First-principles data

Compound	Space group	System	Theory	Result
orthorhombic Cd3TeS2	Fdd2, orthorhombic	-	Boltzmann equation in r²SCAN+rVV10	share of the lattice thermal conductivity that is tunnelling between modes at 300 K by the Boltzmann equation in r2SCAN 7.31 %; ratio of the best direction's lattice thermal conductivity to the worst's at 300 K by the Boltzmann equation in r2SCAN 1.12; lattice thermal conductivity in its worst direction at 300 K by the Boltzmann equation in r2SCAN 2.39 W/(m K); mean width of the phonons, as a share of their frequency, at 300 K by the Boltzmann equation in r2SCAN 1.82 %; mean lattice thermal conductivity at 300 K by the Boltzmann equation in r2SCAN 2.56 W/(m K)
rhombohedral V3Mn3Si2	R32, rhombohedral	(10-10)-oriented surface	r2SCAN	work function 4.12 eV